## Sn2Se3 [Pnma], (010) surface, 4.0 Å film
r²SCAN results
average nearest-neighbour interatomic distance: 2.567 Å
z_max − z_min of the slab's atomic positions: 3.207 Å
shortest interatomic distance: 2.505 Å

## NiBa2N2 [I4/mmm], (0 0 1) slab, 12.6 Å film
r2SCAN+rVV10 results
surface energy: 0.69 J/m2